DFT results

Calculations on a neutral hafnium antisite on the ruthenium site in tetragonal hafnium ruthenium iron carbide (HfRu2FeC) (P4/mmm) (relative to the pure elements, supercell of 30 atoms) with hybrid DFT (HSE06) (remark: doubtful: it includes the strain energy of another functional's geometry) yield a defect formation energy of 1.7 eV.
With DFT (r2SCAN), we obtain for a neutral bismuth self-interstitial in tetragonal La5As4Bi (I4/mmm) (relative to the pure elements, supercell of 30 atoms) a defect formation energy of 3.0 eV.
Calculations on a neutral Al vacancy in BaSrAl4 (F-43m) (24-atom cell, from the pure elements) with PET-MAD-S 1.6 (machine-learned potential) yield a defect formation energy of 1.1 eV.
With PET-MAD-S 1.6 (machine-learned potential), we obtain for a neutral palladium antisite on the germanium site in cubic PdGeTe (P2_13) (relative to the pure elements, supercell of 24 atoms) a defect formation energy of 0.9 eV.
Calculations on a neutral copper vacancy (next to 4 Cu and 4 Pt) in orthorhombic Ba2Pt5Cu5 intermetallic (Pmmm) (relative to the pure elements, supercell of 24 atoms) with DFT (r2SCAN) yield a defect formation energy of 1.5 eV.
With mBEEF, we obtain for a neutral Mg vacancy in MgYNi4 (F-43m) (24-atom cell, from the pure elements) (remark: doubtful: it includes the strain energy of another functional's geometry) a defect formation energy of 1.4 eV.
With MS1, we obtain for a neutral calcium antisite on the barium site in tetragonal barium calcium ruthenium oxide (Ba2CaRuO6) (I4/m) (relative to the pure elements, supercell of 30 atoms) (remark: not the ground state; doubtful: it includes the strain energy of another functional's geometry) a defect formation energy of 0.4 eV.
Calculations on a neutral oxygen vacancy in trigonal LaCoPoO6 (P312) (relative to the pure elements, supercell of 27 atoms) with r2SCAN+rVV10 (remark: doubtful: it includes the strain energy of another functional's geometry) yield a defect formation energy of 2.3 eV.
With MACE-MPA-0+D3(BJ) (machine-learned potential), we obtain for a neutral hydrogen interstitial in rhombohedral ScF3 (R-3c) (supercell of 32 atoms, under scandium-rich conditions) a defect formation energy of 2.2 eV.
With DFT-PBEsol, we obtain for a neutral antimony vacancy in monoclinic Al8P3As4Sb (Pm) (relative to the pure elements, supercell of 64 atoms) a defect formation energy of 2.3 eV.
Calculations on a neutral bromine vacancy in monoclinic FrHClBr (Pm) (relative to the pure elements, supercell of 32 atoms) with r2SCAN+D3(BJ)-ATM yield a defect formation energy of 3.6 eV.
With hybrid DFT (HSE06), we obtain for a neutral barium vacancy (next to 4 Ba and 4 Sr) in orthorhombic Ba3Sr intermetallic (Cmcm) (supercell of 32 atoms, under strontium-rich conditions) (remark: doubtful: it includes the strain energy of another functional's geometry) a defect formation energy of 1.0 eV.
Calculations on a neutral tantalum antisite on the zirconium site in cubic ZrTa2 intermetallic (Fd-3m) (supercell of 24 atoms, under zirconium-rich conditions) with DFT (LDA) (remark: doubtful: it includes the strain energy of another functional's geometry) yield a defect formation energy of 0.4 eV.
Calculations on a neutral silicon vacancy (next to 8 Co and 2 Ni) in orthorhombic cobalt nickel silicide (Co3NiSi2) (Pmn2_1) (relative to the pure elements, supercell of 24 atoms) with DFT (r2SCAN) yield a defect formation energy of 2.9 eV.
With GAM, we obtain for a neutral Ba interstitial in Ba2AgZn3Sn4 (P-4m2) (30-atom cell, from the pure elements) (remark: doubtful: it includes the strain energy of another functional's geometry) a defect formation energy of 4.8 eV.
With DFT (r2SCAN), we obtain for a neutral rhodium antisite on the zirconium site in trigonal Zr3IrRhAuZn3 (P3) (relative to the pure elements, supercell of 27 atoms) a defect formation energy of 1.7 eV.
With MS0, we obtain for a neutral iridium vacancy in tetragonal Fe7Ir intermetallic (I4/mmm) (supercell of 32 atoms, under iridium-rich conditions) (remark: doubtful: it includes the strain energy of another functional's geometry) a defect formation energy of 3.0 eV.
Calculations on a neutral Ir-on-V antisite in VIr2Co (P4/mmm) (32-atom cell, from the pure elements) with DFT-PBEsol yield a defect formation energy of 2.4 eV.
With HSE06+D3(BJ), we obtain for a neutral tellurium vacancy (site 1 of 4) in monoclinic zirconium titanium telluride (Zr3TiTe8) (C2/m) (relative to the pure elements, supercell of 24 atoms) (remark: doubtful: it includes the strain energy of another functional's geometry) a defect formation energy of 3.1 eV.
Calculations on a neutral scandium antisite on the silver site in tetragonal Sc2Pd2Ag intermetallic (P4/mbm) (relative to the pure elements, supercell of 30 atoms) with BEEF-vdW (remark: doubtful: it includes the strain energy of another functional's geometry) yield a defect formation energy of -0.2 eV.
With r2SCAN+D3(BJ), we obtain for a neutral tin vacancy (site 3 of 4) in trigonal Sn4PtS9Se (P3m1) (relative to the pure elements, supercell of 45 atoms) a defect formation energy of 3.6 eV.
Calculations on a neutral vanadium antisite on the gallium site in tetragonal VMnGa intermetallic (I4mm) (relative to the pure elements, supercell of 27 atoms) with DFT (LDA) (remark: doubtful: it includes the strain energy of another functional's geometry) yield a defect formation energy of 0.0 eV.
With hybrid DFT (HSE06), we obtain for a neutral gallium vacancy in orthorhombic YRhGa intermetallic (Pnma) (relative to the pure elements, supercell of 24 atoms) (remark: doubtful: it includes the strain energy of another functional's geometry) a defect formation energy of 2.5 eV.
Calculations on a neutral antimony antisite on the gallium site (next to 2 As and 2 Sb) in orthorhombic In2Ga2As3Sb (Pmm2) (relative to the pure elements, supercell of 32 atoms) with r2SCAN+D3(BJ)-ATM (remark: doubtful: it includes the strain energy of another functional's geometry) yield a defect formation energy of 1.7 eV.